Simulation summary

LDA on r²SCAN geometries gives glide on (111) with slip vector 1/2[1-10] in silicon carbide in F-43m (slip between the closely spaced atomic planes (glide set)) (remark: not checked against measurements) an unstable stacking-fault energy, also relaxed sideways of 3009 mJ/m².